Simulation summary

At the DFT-r2SCAN level, RbLiMgO2 (C2/m) shows a mean distance from Rb to its 20 nearest neighbours of 3.292 Å.